DFT results

In2Ga4P3As3 in #156
functional: PET-OMat-S (machine-learned potential)
lowest ω_opt(Γ) (< 0 if imaginary): 34.77 cm^-1
lattice thermal conductivity at room temperature, averaged over x, y and z: 14.37 W/m-K
lattice thermal conductivity perpendicular to the c axis at room temperature: 16.26 W/m-K
lattice contribution to the c-axis thermal conductivity at room temperature: 10.58 W/m-K
orientation-averaged phonon thermal conductivity at room temperature for isotopically pure material: 14.55 W/m-K

SrLaRu2Ge2 in P4mm
functional: hybrid DFT (HSE06)
remark: doubtful: it includes the strain energy of another functional's geometry
formation energy per atom: -0.68 eV per atom